First-principles data

In2Al3P3As2(0 1 0) surface (Cm, no. 8) (8.1 Å thick film) was studied in HSE06, where its E_vac − E_VBM equals 5.86 eV.
Within r2SCAN, InAlO3(1 0 0) surface (Pnma, no. 62) (10.5 Å thick film) is found to have an E_vac − E_VBM of 7.00 eV.
A 2D slab of PbClI (P3m1, no. 156) (1-layer-thick film) was studied in MS0 (remark: doubtful), where its E_vac − E_VBM equals 6.91 eV.
Within HSEsol, AmOCl(1 0 0) surface (P4/nmm, no. 129) (9.9 Å thick film) is found to have an E_vac − E_VBM of 5.31 eV.
beta-PbO2(0 0 1) surface (P4_2/mnm, no. 136) (3.4 Å thick film) was studied in PBEsol, where its E_vac − E_VBM equals 7.82 eV.
Sr3Cr2O8(1 0 0) surface (C2, no. 5) (8.6 Å thick film) was studied in HSE06, where its E_vac − E_VBM equals 4.87 eV.
CdSnO2(0 0 1) surface (P2_1/m, no. 11) (15.3 Å thick film) was studied in HSE06, where its E_vac − E_VBM equals 5.53 eV.
Within r2SCAN, a sheet of Mo2SSeTe2 (C2/m) (2 layers) is found to have an E_vac − E_VBM of 4.13 eV.
A (110) film of FeP4 (about 9 Å thick, with Sb for the outermost P) was studied in HSE06, where its E_vac − E_VBM equals 4.98 eV.
Cs2PdHgCl6(1 0 0) surface (I4/mmm, no. 139) (3.7 Å thick film) was studied in optB88-vdW, where its E_vac − E_VBM equals 5.58 eV.
A sheet of In2Sb4Se4Te5 (Cm) (1 layer) was studied in r2SCAN+D3(BJ), where its E_vac − E_VBM equals 5.31 eV.
An oxygen-for-sulfur substitution in a sheet of BiSF (25% O-doped) was studied in LAK (remark: doubtful), where its E_vac − E_VBM equals 7.27 eV.